1. CuBr2 (C2/m), sheet, 2 layers: DFT (LDA) work function 6.2 eV
2. Sc-Zr-Ni compound Sc₄ZrNi₅ (#123), (101) face, 6.1 Å film: DFT-r2SCAN work function 3.8 eV